- baddeleyite-type hafnia, complex of a F interstitial and a H interstitial, net spin 1 μB at charge +1 and 0 μB at charge 0: HSE06 (remark: such barriers missed their lab check, and real ones can be far lower) classical barrier to electron trapping by the defect in charge state +1, from configuration-coordinate curves 1.36 eV